Computed values

Task: estimate the r2SCAN+rVV10 result for the silver magnesium indium selenide AgMgInSe3 (space group Cm).
Answer: volume 27.1 Å3/atom

Task: estimate the r²SCAN result for MgSeO4 (space group Pnma).
Answer: net spin moment 0.00 Bohr magnetons per atom

Task: estimate the PBEsol result for the (210) facet of Hf-Pt-Zn compound HfPtZn (space group Pnma).
Answer: surface formation energy 1.62 J/m^2

Q: What does r²SCAN give for the lanthanum indium sulfide LaInS3 (space group Pnma)?
A: The ε_elec from r2SCAN is 8.01.

Task: estimate the r²SCAN result for Ni3Ir2 (space group R-3m).
Answer: G-modulus 138 GPa and elastic modulus 352 GPa

Q: What does r²SCAN give for the (101) surface of CeCuAsH (space group P4/nmm)?
A: The E_vac − E_F is 4.02 eV.

Q: What does r2SCAN+rVV10 give for the Mg-Pd-Zn compound Mg3Pd3Zn2 (space group R3m)?
A: The net spin moment is 0.00 Bohr magnetons per atom.

Task: estimate the r2SCANh result for Sr3Zr4VAs8O32 (space group C2) (remark: the magnetic order is undecided).
Answer: net spin moment 0.06 Bohr magnetons per atom

Task: estimate the r²SCAN result for BaMn3O6 (space group C2/m).
Answer: G-modulus 74 GPa and elastic modulus 188 GPa

Task: estimate the r²SCAN result for Li2Ni3AlO6 (space group C2).
Answer: ΔH_f -1.89 eV atom⁻¹

Q: What does r²SCAN give for the (11-21) facet of barium copper sulfide BaCu4S4 (space group P-3m1)?
A: The surface formation energy is 0.10 J/m^2.

Q: What does r²SCAN give for the (110) facet of calcium platinum silicide CaPtSi (space group P213)?
A: The surface formation energy is 1.21 J/m^2.